DFT results

ZnNi2WO6 (R3); r2SCAN+U; enthalpy of formation -1.70 eV/atom
Y2Ta2GeSi (P4mm); r²SCAN; ε2^inter(3 eV) 16; ε2^inter(5 eV) 8.0